Q: What does DFT-r2SCAN give for Ca2GeN4Si [Pc]?
A: The a-axis lattice thermal conductivity at 300 K (r2SCAN, phonon BTE) is 10.55 W/m·K, the κ_lat,b (300 K, BTE, r2SCAN) is 12.21 W/m·K, the r2SCAN BTE lattice thermal conductivity along c at 300 K is 16.53 W/m·K, the Λ at κ_cum/κ_L = 0.5 (r2SCAN phonon BTE, 300 K) is 106.2 nm, the lattice contribution to the thermal conductivity at 300 K (directional average, single isotope per element, r2SCAN + BTE) is 13.29 W/m·K and the proportion of heat-carrying phonon scattering due to four-phonon interactions in an r2SCAN BTE calculation at 300 K is 5.4 %.

Task: estimate the r2SCAN+rVV10 result for SSe4Zn5 [Imm2].
Answer: a-axis lattice thermal conductivity at 300 K (r2SCAN, phonon BTE) 15.95 W/m·K, κ_lat,b (300 K, BTE, r2SCAN) 13.59 W/m·K, r2SCAN BTE lattice thermal conductivity along c at 300 K 14.81 W/m·K, Λ at κ_cum/κ_L = 0.5 (r2SCAN phonon BTE, 300 K) 264.9 nm, lattice contribution to the thermal conductivity at 300 K (directional average, single isotope per element, r2SCAN + BTE) 15.33 W/m·K and proportion of heat-carrying phonon scattering due to four-phonon interactions in an r2SCAN BTE calculation at 300 K 15.3 %

Q: What does r2SCAN+rVV10 give for In2BiAs [I-42d] (remark: without scattering by electrons)?
A: The a-axis lattice thermal conductivity at 300 K (r2SCAN, phonon BTE) is 4.72 W/m·K, the κ_lat,b (300 K, BTE, r2SCAN) is 4.72 W/m·K, the r2SCAN BTE lattice thermal conductivity along c at 300 K is 4.71 W/m·K, the lattice contribution to the thermal conductivity at 300 K (directional average, single isotope per element, r2SCAN + BTE) is 4.72 W/m·K and the κ_L along the highest-κ direction at 300 K (r2SCAN, BTE) is 4.72 W/m·K.

Q: What does DFT-r2SCAN give for AgMg2AlTe4 [I-42m]?
A: The a-axis lattice thermal conductivity at 300 K (r2SCAN, phonon BTE) is 2.85 W/m·K, the κ_lat,b (300 K, BTE, r2SCAN) is 2.85 W/m·K, the r2SCAN BTE lattice thermal conductivity along c at 300 K is 2.90 W/m·K, the Λ at κ_cum/κ_L = 0.5 (r2SCAN phonon BTE, 300 K) is 106.6 nm, the lattice contribution to the thermal conductivity at 300 K (directional average, single isotope per element, r2SCAN + BTE) is 2.90 W/m·K and the r2SCAN four-phonon scattering fraction for heat-carrying modes at 300 K is 23 %.

Q: What does DFT-r2SCAN give for O6Si2Zr [C2/c]?
A: The a-axis lattice thermal conductivity at 300 K (r2SCAN, phonon BTE) is 7.85 W/m·K, the κ_lat,b (300 K, BTE, r2SCAN) is 8.04 W/m·K, the r2SCAN BTE lattice thermal conductivity along c at 300 K is 11.96 W/m·K, the Λ at κ_cum/κ_L = 0.5 (r2SCAN phonon BTE, 300 K) is 40.5 nm, the lattice contribution to the thermal conductivity at 300 K (directional average, single isotope per element, r2SCAN + BTE) is 9.16 W/m·K and the proportion of heat-carrying phonon scattering due to four-phonon interactions in an r2SCAN BTE calculation at 300 K is 14.6 %.

Task: estimate the DFT-r2SCAN result for Mg4SSe3 [R3m].
Answer: a-axis lattice thermal conductivity at 300 K (r2SCAN, phonon BTE) 19.09 W/m·K, κ_lat,b (300 K, BTE, r2SCAN) 19.09 W/m·K, r2SCAN BTE lattice thermal conductivity along c at 300 K 12.88 W/m·K, Λ at κ_cum/κ_L = 0.5 (r2SCAN phonon BTE, 300 K) 78.1 nm, lattice contribution to the thermal conductivity at 300 K (directional average, single isotope per element, r2SCAN + BTE) 18.29 W/m·K and proportion of heat-carrying phonon scattering due to four-phonon interactions in an r2SCAN BTE calculation at 300 K 13.2 %

Q: What does DFT-r2SCAN give for Al2O4Zn spinel?
A: The a-axis lattice thermal conductivity at 300 K (r2SCAN, phonon BTE) is 29.16 W/m·K, the κ_lat,b (300 K, BTE, r2SCAN) is 29.16 W/m·K, the r2SCAN BTE lattice thermal conductivity along c at 300 K is 29.16 W/m·K, the Λ at κ_cum/κ_L = 0.5 (r2SCAN phonon BTE, 300 K) is 109.0 nm, the lattice contribution to the thermal conductivity at 300 K (directional average, single isotope per element, r2SCAN + BTE) is 30.00 W/m·K and the proportion of heat-carrying phonon scattering due to four-phonon interactions in an r2SCAN BTE calculation at 300 K is 3.0 %.
In the lab, it shows a thermal conductivity of 27.3 W/(m K) (ceramic, 97.0% dense, xenon flash).

Task: estimate the DFT-r2SCAN result for AlCa2O6Ta [P2_1/c].
Answer: a-axis lattice thermal conductivity at 300 K (r2SCAN, phonon BTE) 6.55 W/m·K, κ_lat,b (300 K, BTE, r2SCAN) 6.18 W/m·K, r2SCAN BTE lattice thermal conductivity along c at 300 K 6.43 W/m·K, Λ at κ_cum/κ_L = 0.5 (r2SCAN phonon BTE, 300 K) 37.0 nm, lattice contribution to the thermal conductivity at 300 K (directional average, single isotope per element, r2SCAN + BTE) 6.49 W/m·K and proportion of heat-carrying phonon scattering due to four-phonon interactions in an r2SCAN BTE calculation at 300 K 6.1 %